WC run on AgPd₅Al intermetallic (P1, triclinic) (remark: doubtful: it includes the strain energy of another functional's geometry) finished: energy relative to the composition-weighted average of Ag₆Al and Pd₆Al in their R3̄ forms = -21.32 meV/atom